tetragonal Y2Ni3PdP4 (space group P-4m2) / r²SCAN / average interband ε₂ between 800 and 2500 nm 31
monoclinic CaAu11Ge (space group C2/m) / r²SCAN / electric field gradient V_zz at Ca -0.32 ×10²¹ V/m² / (V_xx − V_yy)/V_zz at the Ca site 0.27 / magnitude of the Ca quadrupole coupling constant 0.313 MHz / highest Ca NQR frequency 0.067 MHz / electric field gradient V_zz at Ge -10.3 ×10²¹ V/m² / (V_xx − V_yy)/V_zz at the Ge site 0.19
orthorhombic K3Sb(NO3)3F3 (space group Cmc21) / r²SCAN / ⟨q_Bader⟩(K) 0.91 e / ⟨q_Bader⟩(Sb) 2.17 e / ⟨q_Bader⟩(N) 0.89 e / ⟨q_Bader⟩(O) -0.59 e / ⟨q_Bader⟩(F) -0.76 e
tetragonal FeIr3Ga2 (space group P4/mmm) / r²SCAN / V/N 13.7 Å3/atom
tetragonal Ca2IrCdN (space group P4/mmm), 193Ir Mössbauer spectrum / r²SCAN / isomer shift (IS) at the Ir site relative to Ir metal 1.12 mm/s
Y2ZnGe2 (space group C2/m) / r²SCAN / formation energy per atom -0.79 eV atom⁻¹
orthorhombic K4UPu3O12 (space group Immm) / r²SCAN / VB effective density of states at 300 K 1.6e+20 cm⁻³ / separation of the two highest valence bands in the VBM spin channel 0.10 eV / energy offset to the valence-band maximum of the other spin channel 1.35 eV
monoclinic Na3GaS3 (space group P21/c) / r²SCAN / r2SCAN gap without SOC 3.50 eV
cubic CaAcZnGa (space group F-43m) / r²SCAN / CIELAB lightness L* 84 / CIELAB a* -1 / b* value -5 / C* value in CIELAB color space 5
CuZnAl2 (space group R-3m) / r²SCAN / number of 3d electrons per copper atom in filled states 9.7 / barycentre of the filled part of the Cu 3d band referenced to the Fermi energy -3.85 eV / number of 3d electrons per zinc atom in filled states 9.9 / barycentre of the filled part of the Zn 3d band referenced to the Fermi energy -7.97 eV / number of 3p electrons per aluminum atom in filled states 2.6 / barycentre of the filled part of the Al 3p band referenced to the Fermi energy -4.38 eV
CaAgSi2 (space group Cmcm) / r²SCAN / formation energy per atom -0.35 eV atom⁻¹
monoclinic Y2MnHfO6 (space group P21/c) / r²SCAN+U / ⟨q_Bader⟩(Y) 2.23 e / ⟨q_Bader⟩(Mn) 1.52 e / ⟨q_Bader⟩(Hf) 2.64 e / ⟨q_Bader⟩(O) -1.44 e
rhombohedral Rb2NpNb3O12 (space group R-3m) / HSE / theoretical band-gap energy 2.59 eV
tetragonal Sr2Cu4Ge3Sb (space group P-4m2) / r²SCAN / average Bader volume of Sr 18.3 Å^3 / average Bader volume of Cu 16.3 Å^3 / average Bader volume of Ge 22.1 Å^3 / average Bader volume of Sb 26.0 Å^3
Zr2Ni5Rh (space group Pbam) / r²SCAN / electronic density of states at the Fermi level N(E_F) 0.50 per eV per atom
orthorhombic Li2NpSe3 (space group Cmmm) / r²SCAN / number of 6d electrons per neptunium atom in filled states 2.3 / number of 5f electrons per neptunium atom in filled states 4.0 / barycentre of the filled part of the Np 5f band referenced to the valence band edge E_v -1.07 eV / number of 4p electrons per selenium atom in filled states 4.7 / barycentre of the filled part of the Se 4p band referenced to the valence band edge E_v -2.08 eV